Computed values

Crystal & Space group & System & Theory & Result \\
\hline
CaAg2In & P63/mmc & (10-10) surface, 12.3 Å film & HSE06 & DOS within ~0.2 eV of EF 0.384 states/eV per atom \\
hexagonal Zr6GaBi2 & P-62m, #189 & (10-10) surface, 13.3-Å-thick slab & r2SCAN & DOS within ~0.2 eV of EF 0.895 states/eV per atom \\
Nb4AuSiC2 & P-6m2 & (11-20) surface, 4.8 Å film & r2SCAN & DOS within ~0.2 eV of EF 0.395 states/eV per atom \\
monoclinic Ca2Pd2Ge & C2/c, #15 & (010) surface, 11.2-Å-thick slab & HSE06 & DOS within ~0.2 eV of EF 0.397 states/eV per atom \\
tetragonal LaPdSi & I41md, #109 & (110) surface, 12.0-Å-thick slab & MS-PBEl & DOS within ~0.2 eV of EF 0.515 states/eV per atom \\
tetragonal Hf5Te4 & I4/m, #87 & (101) surface, 7.0-Å-thick slab & r2SCAN+D3(BJ) & DOS within ~0.2 eV of EF 0.683 states/eV per atom \\
MgAl2B6 & - & thin (10-10)-oriented layer, approximately 14 Å in thickness, {11-20}-oriented in the parent hexagonal frame, tin in place of the outermost aluminum & PBEsol & DOS within ~0.2 eV of EF 0.168 states/eV per atom \\
Rb3NiO2 & - & thin (100)-oriented layer, thickness: approx. 9 Å & optB88-vdW & DOS within ~0.2 eV of EF 0.925 states/eV per atom; DOS spin polarization near EF -90.78 %; largest local spin magnetic moment μ_spin 0.802 Bohr magnetons \\
Fe2AlSi & P4/mmm & (110) surface, 15.7 Å film & optB86b-vdW & DOS within ~0.2 eV of EF 0.825 states/eV per atom; DOS spin polarization near EF -30.98 %; largest local spin magnetic moment μ_spin 1.529 Bohr magnetons \\
LaRhAgGa2 & P4/nmm & (100) surface, 8.6 Å film & HSE06 & DOS within ~0.2 eV of EF 0.513 states/eV per atom \\
tetragonal Ti2Nb & I4/mmm, #139 & (001) surface, 4.4-Å-thick slab & LDA & DOS within ~0.2 eV of EF 2.024 states/eV per atom \\
tetragonal CaPd2InGa & P4/nmm, #129 & (100) surface, 8.7-Å-thick slab & WC & DOS within ~0.2 eV of EF 0.500 states/eV per atom \\